DFT results

Q: What does v2-sregTM give for Ba2RuFeO6 in Fm-3m?
A: The net magnetic moment is 0.77 μB/atom.

Task: estimate the DFT (r2SCAN) result for HfZrSiP in P-6m2.
Answer: volume 19.1 Å³/atom

Q: What does r2SCAN+rVV10 give for Zr2Hf2PtSe10 in P3m1?
A: The formation energy is -1.34 eV/atom.

Q: What does DFT (r2SCAN) give for NbNi3Ge2 in P6_3/mmc?
A: The lattice constant a is 4.013 Å, the lattice constant c is 11.05 Å, the density is 8.931 g/cm³ and the mean distance to the nearest neighbour is 2.434 Å.